Simulation summary

With rev-vdW-DF2, we obtain for S1 Se1 Ti1 (P-3m1) (at 2 GPa) a bulk modulus of 55 GPa.
With SevenNet-0 (machine-learned potential), we obtain for Al2 B3 In1 N6 (P3m1) a bulk modulus of 194 GPa.
With rigid-ion Morse (force field), we obtain for α-quartz SiO2 (P3121) a bulk modulus of 38 GPa. Experiment gives it a bulk modulus of 37.7 GPa (α-quartz, 293 K, adiabatic, Hill average from single-crystal elastic constants, resonance).
With DFT-PBEsol, we obtain for Al3GaSb2As2 (Fmm2) a bulk modulus of 58 GPa.